According to r2SCAN, TiSb2 (I4/mcm) has a share of the equilibrium shape on {001} of 0.0 %.